At the optB88-vdW level, the (001) surface of CaGa₄Ir in Pmma (20.7 Å thick layer) shows a work function Φ of 3.4 eV.
According to r2SCAN meta-GGA, the (010) surface of Ca2MgPd2 in Immm (11.7 Å film) has a work function Φ of 3.2 eV.
At the DFT (PBEsol) level, a (001) film of La3RhSe2 (about 9 Å thick (on the ordered crystal's own axes), with S for the outermost Se) shows a work function Φ of 2.5 eV.
According to DFT (PBEsol), the (010) surface of K₂Ni₃Se₄ in Fddd (7.8 Å thick layer) has a work function Φ of 4.1 eV.
According to HSE06 hybrid DFT, the (110) surface of Al₅Co₂Ni₂Pt in P4/mmm (6.0 Å thick layer) has a work function Φ of 4.9 eV.
At the r2SCAN meta-GGA level, the (101̄1) surface of Ge₆Ni₆V in P6/mmm (11.3 Å thick layer) shows a work function Φ of 4.9 eV.
At the DFT (PBEsol) level, the (001) surface of Ag₄Al₇ in C2/m (13.1 Å thick layer) shows a work function Φ of 4.3 eV.
According to DFT (PBEsol), the (010) surface of Ca₃NiPd in P2₁/m (4.2 Å thick layer) has a work function Φ of 2.8 eV.
At the r2SCAN meta-GGA level, the (101) surface of Au5Zn4Ge in P4/mmm (12.5 Å film) shows a work function Φ of 4.5 eV.
According to r2SCAN meta-GGA, the (112̄0) surface of Au₂Sb₂Sn in R3̄m (8.2 Å thick layer) has a work function Φ of 4.5 eV.
According to HSE06 hybrid DFT, the (0001) surface of Sn₂Ta in P6₂22 (7.4 Å thick layer) has a work function Φ of 4.3 eV.
At the HSE06 hybrid DFT level, the (110) surface of Al₅Fe₄Ir in P4/mmm (8.2 Å thick layer) (remark: doubtful) shows a work function Φ of 4.7 eV.
According to HSE06 hybrid DFT, the (101̄1) surface of Ge₂Sn₂Sr in P3̄m1 (10.6 Å thick layer) has a work function Φ of 4.0 eV.
According to DFT (PBEsol), the (100) surface of Pd₇V in I4/mmm (3.9 Å thick layer) has a work function Φ of 5.0 eV.
At the DFT (PBEsol) level, the (001) surface of AlHf₈ in I4/mmm (4.3 Å thick layer) shows a work function Φ of 3.9 eV.
According to r2SCAN meta-GGA, the (100) surface of Al₂CaCu₂ in P4/nmm (6.2 Å thick layer) has a work function Φ of 3.7 eV.
According to r2SCAN meta-GGA, the (100) surface of CSn₂Y₄ in I4/mmm (7.1 Å thick layer) has a work function Φ of 3.2 eV.
According to HSE06 hybrid DFT, the (110) surface of Au₂MgSc in Fm3̄m (7.0 Å thick layer) has a work function Φ of 3.8 eV.
At the HSE06 hybrid DFT level, the (100) surface of InPdZr₆ in I4/mmm (8.8 Å thick layer) shows a work function Φ of 3.8 eV.
At the optB88-vdW level, a slab cut parallel to the (112̄0) plane of La₂Rh (thickness ≈ 8 Å, Y substituted for the outermost La) shows a work function Φ of 2.8 eV.
According to r2SCAN meta-GGA, the (101̄1) surface of CCr₂Rh₂ in R3̄m (9.3 Å thick layer) (remark: doubtful) has a work function Φ of 4.5 eV.
At the DFT (PBEsol) level, the (110) surface of MgTaRh2 in P4/mmm (10.7 Å film) shows a work function Φ of 4.5 eV.
According to HSE06 hybrid DFT, the (100) surface of Ir2Ni in Immm (12.1 Å film) has a work function Φ of 4.9 eV.
According to HSE06 hybrid DFT, the (110) surface of Al₃NiRu₂ in P4/mmm (6.3 Å thick layer) has a work function Φ of 4.8 eV.